Calculated properties

PET-OMat-S (machine-learned potential) gives Hf$_2$ScN in P6$_3$/mmc, #194 an elastic stiffness c44 of 43.63 GPa, a VRH Poisson's ratio of 0.266, a polycrystalline longitudinal elastic wave velocity v$_l$ of 4.486 km/s, a polycrystalline transverse sound velocity of 2.534 km/s and an elastic-constant Debye temperature T$_D$ of 321.4 K. MACE-MPA-0 (machine-learned potential) gives Cd$_5$SnS$_5$Te in P3m1, #156 an elastic stiffness c44 of 3.28 GPa, a VRH Poisson's ratio of 0.435, a polycrystalline longitudinal elastic wave velocity v$_l$ of 3.572 km/s, a polycrystalline transverse sound velocity of 1.212 km/s and an elastic-constant Debye temperature T$_D$ of 144.9 K. PET-OMat-S (machine-learned potential) predicts that WAu$_4$ in R$\bar{3}$m, #166 has an elastic stiffness c44 of 16.98 GPa, a VRH Poisson's ratio of 0.462, a polycrystalline longitudinal elastic wave velocity v$_l$ of 3.052 km/s, a polycrystalline transverse sound velocity of 0.807 km/s and an elastic-constant Debye temperature T$_D$ of 105.8 K. MACE-MPA-0 (machine-learned potential) predicts that MnSi2 in P6222 has an elastic stiffness c44 of 192.1 GPa, a VRH Poisson's ratio of 0.257, a polycrystalline longitudinal elastic wave velocity v$_l$ of 9.928 km/s, a polycrystalline transverse sound velocity of 5.681 km/s and an elastic-constant Debye temperature T$_D$ of 835.6 K. MACE-MPA-0 (machine-learned potential) gives Ba$_2$CdCu in R3m, #160 an elastic stiffness c44 of 3.37 GPa, a VRH Poisson's ratio of 0.277, a polycrystalline longitudinal elastic wave velocity v$_l$ of 1.927 km/s, a polycrystalline transverse sound velocity of 1.071 km/s and an elastic-constant Debye temperature T$_D$ of 101.8 K. PET-OMat-S (machine-learned potential) gives BaNaMg2In2 in P-3m1 an elastic stiffness c44 of 12.92 GPa, a VRH Poisson's ratio of 0.277, a polycrystalline longitudinal elastic wave velocity v$_l$ of 3.278 km/s, a polycrystalline transverse sound velocity of 1.821 km/s and an elastic-constant Debye temperature T$_D$ of 192.1 K. SevenNet-0 (machine-learned potential) predicts that Ca$_2$Y$_4$SO$_7$ in R3m, #160 has an elastic stiffness c44 of 27.33 GPa, a VRH Poisson's ratio of 0.349, a polycrystalline longitudinal elastic wave velocity v$_l$ of 5.997 km/s, a polycrystalline transverse sound velocity of 2.890 km/s and an elastic-constant Debye temperature T$_D$ of 375.2 K. PET-OMat-S (machine-learned potential) gives Hg$_3$MgSe$_4$ in R3m, #160 an elastic stiffness c44 of 12.81 GPa, a VRH Poisson's ratio of 0.341, a polycrystalline longitudinal elastic wave velocity v$_l$ of 3.070 km/s, a polycrystalline transverse sound velocity of 1.507 km/s and an elastic-constant Debye temperature T$_D$ of 162.5 K. PET-OMat-S (machine-learned potential) gives Y$_3$PSe$_2$ in P$\bar{3}$m1, #164 an elastic stiffness c44 of 61.44 GPa, a VRH Poisson's ratio of 0.272, a polycrystalline longitudinal elastic wave velocity v$_l$ of 4.923 km/s, a polycrystalline transverse sound velocity of 2.756 km/s and an elastic-constant Debye temperature T$_D$ of 318.3 K. PET-OMat-S (machine-learned potential) gives Ta$_2$W$_2$MoN$_5$ in P3m1, #156 an elastic stiffness c44 of 124.9 GPa, a VRH Poisson's ratio of 0.300, a polycrystalline longitudinal elastic wave velocity v$_l$ of 6.294 km/s, a polycrystalline transverse sound velocity of 3.367 km/s and an elastic-constant Debye temperature T$_D$ of 509.8 K. MACE-MPA-0 (machine-learned potential) predicts that FePt$_4$Ni$_4$ in I4/mmm, #139 has an elastic stiffness c44 of 123.7 GPa, a VRH Poisson's ratio of 0.325, a polycrystalline longitudinal elastic wave velocity v$_l$ of 4.821 km/s, a polycrystalline transverse sound velocity of 2.453 km/s and an elastic-constant Debye temperature T$_D$ of 345.3 K. PET-OMAD-S (machine-learned potential) predicts that Cd$_3$Zn$_2$Te$_5$ in I$\bar{4}$m2, #119 has an elastic stiffness c44 of 23.70 GPa, a VRH Poisson's ratio of 0.321, a polycrystalline longitudinal elastic wave velocity v$_l$ of 3.357 km/s, a polycrystalline transverse sound velocity of 1.723 km/s and an elastic-constant Debye temperature T$_D$ of 181.6 K. PET-OMat-S (machine-learned potential) gives AgTlGeSe4 in I-4 an elastic stiffness c44 of 17.61 GPa, a VRH Poisson's ratio of 0.265, a polycrystalline longitudinal elastic wave velocity v$_l$ of 2.777 km/s, a polycrystalline transverse sound velocity of 1.569 km/s and an elastic-constant Debye temperature T$_D$ of 170.9 K. GGA-PBEsol gives Sr8Co3Ru in Pm-3m an elastic stiffness c44 of 3.92 GPa, a max. atomic spin moment m$_s$ of 0.903 Bohr magnetons and a VRH Poisson's ratio of 0.274. MACE-MPA-0 (machine-learned potential) predicts that ZnRuAs in P4/nmm, #129 has an elastic stiffness c44 of 28.74 GPa, a VRH Poisson's ratio of 0.314, a polycrystalline longitudinal elastic wave velocity v$_l$ of 4.491 km/s, a polycrystalline transverse sound velocity of 2.337 km/s and an elastic-constant Debye temperature T$_D$ of 305.7 K. PET-OMat-S (machine-learned potential) predicts that Ti$_5$Pd$_3$ in P4/mmm, #123 has an elastic stiffness c44 of 75.11 GPa, a VRH Poisson's ratio of 0.341, a polycrystalline longitudinal elastic wave velocity v$_l$ of 5.286 km/s, a polycrystalline transverse sound velocity of 2.595 km/s and an elastic-constant Debye temperature T$_D$ of 343.7 K. PET-MAD-S 1.6 (machine-learned potential) predicts that Cu2InBSe4 in I-4 has an elastic stiffness c44 of 42.30 GPa, a VRH Poisson's ratio of 0.304, a polycrystalline longitudinal elastic wave velocity v$_l$ of 4.424 km/s, a polycrystalline transverse sound velocity of 2.347 km/s and an elastic-constant Debye temperature T$_D$ of 285.0 K. PET-OMat-S (machine-learned potential) predicts that MgCu$_2$PbTe$_4$ in I$\bar{4}$2m, #121 has an elastic stiffness c44 of 15.31 GPa, a VRH Poisson's ratio of 0.358, a polycrystalline longitudinal elastic wave velocity v$_l$ of 3.168 km/s, a polycrystalline transverse sound velocity of 1.489 km/s and an elastic-constant Debye temperature T$_D$ of 158.0 K. PBE0-1/3 gives InSiO3 in P-31m an elastic stiffness c44 of 46.96 GPa, a largest normal-mode wavenumber at the simulation cell's Brillouin-zone center of 916.5 cm^-1, a VRH Poisson's ratio of 0.304, a polycrystalline longitudinal elastic wave velocity v$_l$ of 6.882 km/s, a polycrystalline transverse sound velocity of 3.654 km/s and an elastic-constant Debye temperature T$_D$ of 512.5 K. SevenNet-l3i5 (machine-learned potential) predicts that YCo$_2$P$_2$ in I4/mmm, #139 has an elastic stiffness c44 of 82.53 GPa, a VRH Poisson's ratio of 0.287, a polycrystalline longitudinal elastic wave velocity v$_l$ of 6.280 km/s, a polycrystalline transverse sound velocity of 3.433 km/s and an elastic-constant Debye temperature T$_D$ of 473.5 K. PET-OMAD-S (machine-learned potential) gives In2SnTe in I-42d an elastic stiffness c44 of 18.72 GPa, a VRH Poisson's ratio of 0.327, a polycrystalline longitudinal elastic wave velocity v$_l$ of 3.085 km/s, a polycrystalline transverse sound velocity of 1.565 km/s and an elastic-constant Debye temperature T$_D$ of 158.7 K. MACE-MPA-0 (machine-learned potential) predicts that TlCdAsCl$_6$ in P312, #149 has an elastic stiffness c44 of 4.48 GPa, a VRH Poisson's ratio of 0.339, a polycrystalline longitudinal elastic wave velocity v$_l$ of 2.554 km/s, a polycrystalline transverse sound velocity of 1.261 km/s and an elastic-constant Debye temperature T$_D$ of 132.7 K. SevenNet-0 (machine-learned potential) gives Ag$_2$ZnF$_4$ in I$\bar{4}$, #82 an elastic stiffness c44 of 2.19 GPa and a VRH Poisson's ratio of 0.451. Stillinger-Weber (force field) predicts that Hg$_2$Zn$_2$Se$_3$Te in R3m, #160 has an elastic stiffness c44 of 21.68 GPa, a VRH Poisson's ratio of 0.326, a polycrystalline longitudinal elastic wave velocity v$_l$ of 3.644 km/s, a polycrystalline transverse sound velocity of 1.851 km/s and an elastic-constant Debye temperature T$_D$ of 206.4 K. PET-OMAD-S (machine-learned potential) predicts that PdBaAs in P$\bar{6}$m2, #187 (at the lattice parameters of LiBaAs) has an elastic stiffness c44 of 22.76 GPa, a VRH Poisson's ratio of 0.301, a polycrystalline longitudinal elastic wave velocity v$_l$ of 3.374 km/s, a polycrystalline transverse sound velocity of 1.801 km/s and an elastic-constant Debye temperature T$_D$ of 201.4 K. PET-OMAD-S (machine-learned potential) gives InGa5As6 in P31m an elastic stiffness c44 of 30.37 GPa, a VRH Poisson's ratio of 0.263, a calculated Vickers hardness (empirical relation) of 5.267 GPa, a polycrystalline longitudinal elastic wave velocity v$_l$ of 4.499 km/s, a polycrystalline transverse sound velocity of 2.551 km/s and an elastic-constant Debye temperature T$_D$ of 294.5 K. GGA-PBEsol predicts that BeZnGeTe$_4$ in I$\bar{4}$, #82 has an elastic stiffness c44 of 31.98 GPa, a VRH Poisson's ratio of 0.247, a polycrystalline longitudinal elastic wave velocity v$_l$ of 3.540 km/s, a polycrystalline transverse sound velocity of 2.053 km/s and an elastic-constant Debye temperature T$_D$ of 224.5 K. PET-OMat-S (machine-learned potential) predicts that Cd$_2$ZnS$_2$Te in P3m1, #156 has an elastic stiffness c44 of 16.19 GPa, a VRH Poisson's ratio of 0.336, a polycrystalline longitudinal elastic wave velocity v$_l$ of 3.760 km/s, a polycrystalline transverse sound velocity of 1.867 km/s and an elastic-constant Debye temperature T$_D$ of 207.2 K. Stillinger-Weber (force field) predicts that CdHg$_2$SeTe$_2$ in I$\bar{4}$m2, #119 has an elastic stiffness c44 of 20.94 GPa, a VRH Poisson's ratio of 0.329, a polycrystalline longitudinal elastic wave velocity v$_l$ of 3.048 km/s, a polycrystalline transverse sound velocity of 1.538 km/s and an elastic-constant Debye temperature T$_D$ of 161.9 K. EAM (force field) predicts that Ti$_2$Au in I4/mmm, #139 (remark: doubtful: it relaxed to a cell whose proportions differ from the given one's by over 8%) has an elastic stiffness c44 of 43.22 GPa, a VRH Poisson's ratio of 0.387, a polycrystalline longitudinal elastic wave velocity v$_l$ of 4.022 km/s, a polycrystalline transverse sound velocity of 1.730 km/s and an elastic-constant Debye temperature T$_D$ of 222.0 K. MACE-MPA-0 (machine-learned potential) gives Ag$_2$PbGeCl$_6$ in R3, #146 an elastic stiffness c44 of 4.06 GPa, a VRH Poisson's ratio of 0.352, a polycrystalline longitudinal elastic wave velocity v$_l$ of 2.171 km/s, a polycrystalline transverse sound velocity of 1.038 km/s and an elastic-constant Debye temperature T$_D$ of 113.2 K. PET-OMat-S (machine-learned potential) gives Co$_3$TlAl$_2$ in P4/mmm, #123 an elastic stiffness c44 of 59.96 GPa, a VRH Poisson's ratio of 0.306, a polycrystalline longitudinal elastic wave velocity v$_l$ of 4.972 km/s, a polycrystalline transverse sound velocity of 2.630 km/s and an elastic-constant Debye temperature T$_D$ of 369.9 K.